Q: What does DFT-r2SCAN give for MgCuAgZn6 (Cm)?
A: The min. Mg–1NN distance is 2.719 Å and the maximum first-shell bond length around magnesium is 2.864 Å.